Calculated properties

According to DFT (r2SCAN), the (103) surface of Co4Pt3 (space group I4/mmm) has a surface energy σ of 2.04 J/m2.

According to DFT (r2SCAN), the (221) surface of BaInO3 (space group Pm-3m) has a surface energy σ of 0.85 J/m2.

According to DFT (r2SCAN), the (12-2) facet of GeSi7 (space group P1, triclinic) (remark: may be polar) has a surface energy σ of 1.61 J/m2.

At the DFT (r2SCAN) level, the (10-1) facet of Zr2TaC2 (space group C2/c, monoclinic) shows a surface energy σ of 1.99 J/m2.

At the DFT (r2SCAN) level, the (041) facet of Mn5Ga (space group Cmmm, orthorhombic) shows a surface energy σ of 1.71 J/m2.

According to r2SCAN+rVV10, the (102) facet of Tl3HoS3 (space group P21/m, monoclinic) has a surface energy σ of 0.26 J/m2.

At the r2SCAN+rVV10 level, the (01-18) facet of BaCaNI (space group R-3m, rhombohedral) shows a surface energy σ of 0.39 J/m2.

According to DFT (r2SCAN), the (11-24) facet of Sc2Al (space group P63/mmc, hexagonal) has a surface energy σ of 1.43 J/m2.

At the r2SCAN+rVV10 level, the (11-20) facet of LiGe3SbTe5 (space group R3m, rhombohedral) shows a surface energy σ of 0.48 J/m2.

According to DFT (r2SCAN), the (10-10) facet of BaThN2 (space group P63/mmc, hexagonal) has a surface energy σ of 0.73 J/m2.

At the DFT (r2SCAN) level, the (10-10) surface of Al4SiC4 (space group P63mc) shows a surface energy σ of 1.83 J/m2.

According to DFT (r2SCAN), the (130) facet of Fe5Co (space group Cmmm, orthorhombic) has a surface energy σ of 2.64 J/m2.

At the DFT (r2SCAN) level, the (10-10) facet of MnFeAl (space group P63/mmc, hexagonal) shows a surface energy σ of 2.28 J/m2.

At the DFT (r2SCAN) level, the (02-21) facet of Co2Ga3 (space group P-3m1, trigonal) shows a surface energy σ of 1.49 J/m2.

At the r2SCAN+rVV10 level, the (010) facet of SrCa(CO3)2 (space group Pmc21, orthorhombic) shows a surface energy σ of 0.94 J/m2.

At the DFT (r2SCAN) level, the (11-22) facet of NaSrP (space group P-62m, hexagonal) (remark: perhaps lowered by a distortion) shows a surface energy σ of 0.77 J/m2.